We ran r²SCANh on TiB2O5 (space group Amm2) and found that its computed smallest valence-to-conduction band separation at the same k-point is 4.09 eV, its mass density is 2.95 g/cc and its formation energy with respect to competing phases is 164 meV per atom.